1. Sn2GeSi9 [P1], neutral tin vacancy (V_Sn) (next to 4 Si), periodic cell with 24 atoms: DFT-r2SCAN mean radial shift ⟨Δr⟩ of the defect's first neighbours (negative if inward) -0.191 Å, largest displacement of a host atom 0.302 Å
2. Mo3Ge2Si4 [I4/mmm], Bi substituting for Ge, 25% Bi: DFT-HSE06 density of electronic states g(E) within roughly 0.4 eV on either side of the Fermi level 0.158 states/eV per atom